Simulation summary

1. Fr3HBr2 in P-3m1, #164: DFT-PBEsol me* 0.41 m_e
2. Ti2PdS6 in P-1: r2SCAN+D3(BJ) (remark: doubtful) me* 0.39 m_e
3. PdSe6I2 in P-1, #2, 2D slab, 4 ML: r2SCAN+D3(BJ)-ATM me* 2.51 m_e
4. Mg3CdAsSe2I in P1, #1: HLE17 me* 0.23 m_e